rev-vdW-DF2//r2SCAN+rVV10 gives the reaction O-H* + Hf(NMe2)4 → O-Hf(NMe2)3* + HNMe2 (Hf(NMe2)4 = tetrakis(dimethylamido)hafnium) at a full inhibitor layer of bis(dimethylamino)dimethylsilane (bound by SiMe2(NMe2)2 + H* → SiC4H12N* + C2H7N; 3.1 per nm²), less one molecule per cell, on amorphous Ta₂O₅ with 4.7 OH/nm² (surface cell area 1.27 nm²) (remark: not checked against measurements; one patch of a glass that a learned potential made; the slab has a lower form) a reaction energy (from the separated reactants to the adsorbed products) of -1.02 eV and a reaction energy (from the separated reactants to the separated products) of -0.96 eV.

ωB97M-V//ωB97X-D3(BJ) predicts that the gas-phase dissociation AlCl3(NMe3)⁺ (in loosely held pieces) → AlCl3 + NMe3⁺ (remark: not checked against measurements) has a dissociation energy at 0 K of 0.29 eV.

r2SCAN on PBEsol geometries gives randomly placed Ir vacancies in IrSi [Pnma] (3.0 per 100 lattice sites, or 6% of the Ir sites) a density of states at the Fermi level of 0.30 states/(eV atom).

transition-state theory on optB88-vdW//r2SCAN+rVV10 gives trimethoxy(propyl)silane adsorbed on H-passivated Si(100)-2×1 with each dimer atom bonded to one H (1.18 nm² surface unit cell, gas-phase pressure of 10 Pa) (remark: not checked against measurements) a log10 of the equilibrium fractional coverage by the intact molecule, ignoring reactions (250 °C) of -7.8.